First-principles data

formula  case  functional  remark  core-level Ru 3d5/2 binding-energy shift (relative to the substrate's own line) [eV]
bare RuAl(110)  surface Ru atom (bonded to 6 Al and 4 Ru, and to W of the adsorbate; 0.4 Å below the adsorbate-free surface's top heavy atom) beside intact adsorbed WF6, coverage 1.00 per nm²  RPBE ΔSCF on r2SCAN+rVV10 geometries  its lab check passed, but had no case like this; partly dissociated, with a bond stretched by over 18%; at best metastable, as a reacted form is lower  0.46